DFT results

- intermetallic CaPtNiGa2 (I-4m2, No. 119): PBEsol elastic stiffness constant C33 155.7 GPa, elastic stiffness constant C44 49.91 GPa, ħω_p (directional average) 4.597 eV, free-carrier plasma energy in the ab plane 4.155 eV, c-axis Drude plasma frequency 5.372 eV, direction-averaged resistivity scaling figure of merit (ρ0λ) 13.53 10⁻¹⁶ Ω m²
- SrMgAg2Si2 (P-3m1): HSEsol elastic stiffness constant C33 91.73 GPa, elastic stiffness constant C44 30.02 GPa, Poisson's ratio νH in the Hill approximation 0.271, polycrystalline longitudinal elastic wave velocity vl 4.757 km/s, shear sound speed (polycrystalline) 2.667 km/s, elastic Debye temperature θD 324.3 K
- Ag2InSnSb2 (R3m): HSE06 elastic stiffness constant C33 68.70 GPa, elastic stiffness constant C44 3.45 GPa, Poisson's ratio νH in the Hill approximation 0.450, polycrystalline longitudinal elastic wave velocity vl 3.000 km/s, shear sound speed (polycrystalline) 0.908 km/s, elastic Debye temperature θD 104.2 K
- intermetallic Mg6AuZn (I4/mmm, No. 139): PBEsol elastic stiffness constant C33 47.83 GPa, elastic stiffness constant C44 33.44 GPa, Poisson's ratio νH in the Hill approximation 0.348, polycrystalline longitudinal elastic wave velocity vl 4.029 km/s, shear sound speed (polycrystalline) 1.944 km/s, elastic Debye temperature θD 240.1 K
- Ti3S2Se2Te2 (P3m1, No. 156): rVV10 elastic stiffness constant C33 43.59 GPa, elastic stiffness constant C44 11.20 GPa, Poisson's ratio νH in the Hill approximation 0.260
- calcium silver gallium germanide (CaAg2GaGe) (I4mm, No. 107): r2SCAN elastic stiffness constant C33 107.2 GPa, elastic stiffness constant C44 27.25 GPa, Poisson's ratio νH in the Hill approximation 0.347, polycrystalline longitudinal elastic wave velocity vl 4.003 km/s, shear sound speed (polycrystalline) 1.936 km/s, elastic Debye temperature θD 237.1 K
- LaAsO3 (R3m, No. 160): LDA elastic stiffness constant C33 23.23 GPa, elastic stiffness constant C44 13.46 GPa, Poisson's ratio νH in the Hill approximation 0.382, polycrystalline longitudinal elastic wave velocity vl 3.728 km/s, shear sound speed (polycrystalline) 1.627 km/s, elastic Debye temperature θD 205.4 K
- intermetallic CaPd5 (P6/mmm, No. 191): PBEsol elastic stiffness constant C33 268.8 GPa, elastic stiffness constant C44 59.03 GPa, Poisson's ratio νH in the Hill approximation 0.308, polycrystalline longitudinal elastic wave velocity vl 4.911 km/s, shear sound speed (polycrystalline) 2.588 km/s, elastic Debye temperature θD 332.0 K